Q: What does r2SCAN+rVV10 give for an unsupported 6-cation-layer (010) slab cleaved from ferroelectric o-HfO₂ (Pca21) ([001] polar axis, nitrogen replacing surface oxygen, 1 × (2 N for 3 O) per face per 26 Å²) (remark: not checked against measurements; the bare film is only metastable)?
A: The energy change from the bare film (per 3 O replaced by 2 N, taking up NH3 and giving off H2O, negative if favorable) is 5.198 eV and the change in ionisation energy from the bare film (from the bulk band edge, mean of both faces) is -0.29 eV.